Computed values

- Ba₄Au₃Al (Pmm2): r2SCAN G 11.0 GPa, Young's modulus of elasticity 29.2 GPa, Poisson's coefficient ν 0.33, mass density 6.95 g/cm³, hydrostatic bulk modulus 27.3 GPa, universal anisotropy factor AU 0.42
- InAlW₂O₈ (P3̄m1): r2SCAN+U G 28.2 GPa, Young's modulus of elasticity 70.1 GPa, Poisson's coefficient ν 0.24, mass density 5.40 g/cm³, hydrostatic bulk modulus 33.2 GPa, universal anisotropy factor AU 1.8
- α-LiAlH4 (P21/c): r2SCAN G 10.5 GPa, Young's modulus of elasticity 25.6 GPa, Poisson's coefficient ν 0.22, mass density 0.94 g/cm³, hydrostatic bulk modulus 14.7 GPa, universal anisotropy factor AU 0.32 [lab value: density = 917 kg/m³ (298 K)]
- TiPd₆Pt (P4/mmm): r2SCAN G 64.7 GPa, Young's modulus of elasticity 175 GPa, Poisson's coefficient ν 0.35, mass density 12.3 g/cm³, hydrostatic bulk modulus 201 GPa, universal anisotropy factor AU 1.3
- ordered CaIn₀.₇₅Al₀.₂₅ (P4/mmm): r2SCAN G 23.0 GPa, Young's modulus of elasticity 57.4 GPa, Poisson's coefficient ν 0.25, mass density 3.99 g/cm³, hydrostatic bulk modulus 38.2 GPa, universal anisotropy factor AU 3.6
- CsZn₄(BO₃)₃ (P2/c): r2SCAN G 27.1 GPa, Young's modulus of elasticity 72.2 GPa, Poisson's coefficient ν 0.33, mass density 4.26 g/cm³, hydrostatic bulk modulus 62.1 GPa, universal anisotropy factor AU 1.8
- Mg₂(SeO₃)F₂ (Pnma): r2SCAN G 53.4 GPa, Young's modulus of elasticity 130 GPa, Poisson's coefficient ν 0.22, mass density 3.78 g/cm³, hydrostatic bulk modulus 76.5 GPa, universal anisotropy factor AU 0.16
- Al (P6̄2m): r2SCAN G 19.5 GPa, Young's modulus of elasticity 54.4 GPa, Poisson's coefficient ν 0.40, mass density 2.76 g/cm³, hydrostatic bulk modulus 86.4 GPa, universal anisotropy factor AU 1.8 [lab value: Al (Fm-3m): Young's modulus = 70.3 GPa (293 K), bulk modulus = 70 GPa (typical value); Al (fcc, Fm-3m): shear modulus = 25 GPa (298 K), density = 2.7 g/cm³; Al (phase not stated): Poisson's ratio = 0.35 (298 K, approximate, includes dilute alloys)]
- ScNi₂Zn (Fm3̄m): r2SCAN G 32.3 GPa, Young's modulus of elasticity 90.0 GPa, Poisson's coefficient ν 0.39, mass density 7.08 g/cm³, hydrostatic bulk modulus 138 GPa, universal anisotropy factor AU 8.4
- ScNi₄Ag (F4̄3m): r2SCAN G 81.9 GPa, Young's modulus of elasticity 211 GPa, Poisson's coefficient ν 0.29, mass density 8.29 g/cm³, hydrostatic bulk modulus 166 GPa, universal anisotropy factor AU 0.07
- Rb₃In(IO₃)₆ (P1̄): r2SCAN G 19.4 GPa, Young's modulus of elasticity 47.7 GPa, Poisson's coefficient ν 0.23, mass density 4.82 g/cm³, hydrostatic bulk modulus 28.6 GPa, universal anisotropy factor AU 0.28
- CuNiTe₃ (Cmc2₁): r2SCAN G 24.7 GPa, Young's modulus of elasticity 65.6 GPa, Poisson's coefficient ν 0.33, mass density 7.54 g/cm³, hydrostatic bulk modulus 63.5 GPa, universal anisotropy factor AU 0.40